DFT results

According to r2SCAN on r2SCAN+rVV10 geometries, a surface Ta atom (bonded to 3 N, and to O of the adsorbate; level with the adsorbate-free surface's top heavy atom) beside reacted EtOH (split into C2H5O (on Ta) and H (on Ta)) on bare θ-TaN(0001), ending in Ta (coverage = 1.12/nm2) (remark: the surface is metastable, as it has a lower form; other products may be lower) has a Bader charge of Ta (ground state) of 1.06 e and a Bader charge of Ta (with the core hole, counting its charge) of 0.46 e.